{"formula": "LaSn3", "sg": "Pm-3m, No. 221", "case": "on the lattice of LaPb3", "xc": "RPBE", "density of states within about 0.2 eV of the Fermi level [states/eV per atom]": 0.704}